LaIn2N3 (P-3m1, No. 164), neutral V_{La}, supercell of 24 atoms; r2SCAN+D4; max. atomic spin moment m_s: 0.360 μB
MnCoNi2 (110) (Pmmm, No. 47), 6.2 Å slab; DFT-PBE; max. atomic spin moment m_s: 3.679 μB
HfVS4 (C2/m, No. 12), two-dimensional crystal, 1L; DFT-HSE06; max. atomic spin moment m_s: 0.996 μB
Ge2Sn3SiN8 (Pm, No. 6), In_{Sn} (site 2 of 3), 1 out of 6; DFT-r2SCAN; max. atomic spin moment m_s: 0.211 μB